Calculated properties

Formula	Space group	Case	Method	Remark	Photoluminescence linewidth at 0 K for recombination of a valence-band hole with the defect in charge state 0 [eV]
monoclinic HfO2	P21/c	interstitial B, net spin 0 μB at charge +1 and 1 μB at charge 0	DD-r2SCAN	one charge is never the lowest (negative U); the host also self-traps holes; such values missed their lab check	0.65